Within ωB97M-V//ωB97X-D3(BJ), the gas-phase ion-pair formation e⁻ + HfCpMe2 → HfMe2⁺ + Cp⁻ + e⁻ (remark: not checked against measurements) is found to have a thermodynamic threshold energy at 0 K of 9.09 eV. wurtzite ZnO with titanium substituted on 4.17% of cation sites and a compensating cation-vacancy concentration of 4.17% of cation sites (no applied stress, one SQS realization with cell contents Zn44Ti2O48) was studied in r2SCAN+rVV10 (remark: not checked against measurements), where its static dielectric tensor component ε_11 = ε_22 at constant strain (3 ∥ c) equals 8.76 and its c-axis static dielectric constant, strain-clamped equals 10.26. Within ωB97M-V//PBE0-D3(BJ), the gas-phase reaction GaF2(OH) → GaF(OH) + F (remark: not checked against measurements) is found to have a bond strength as the dissociation enthalpy at T = 298 K of 504.6 kJ mol⁻¹, a free energy change ΔG for the reaction at 298 K, 1 bar of 464 kJ mol⁻¹, a free energy change ΔG for the reaction at 500 K, 1 bar of 436 kJ mol⁻¹ and a free energy change ΔG for the reaction at 700 K, 1 bar of 408 kJ mol⁻¹. CNH* dissociation into NH* and C* on the Ni/Si-terminated NiSi(111) surface was studied in harmonic transition-state theory on optB88-vdW//rev-vdW-DF2 (remark: the same calculation in rev-vdW-DF2 missed its lab check on barriers), where its log10 of the forward rate constant in s⁻¹ at 200 °C equals -1.6, its log10 of the forward rate constant in s⁻¹ at 300 °C equals 1.0 and its log10 of the forward rate constant in s⁻¹ at 400 °C equals 2.8.